First-principles data

VPtTe4 (space group P2/m) by PBE+D3(BJ) -> total magnetic moment per atom 0.27 Bohr magnetons per atom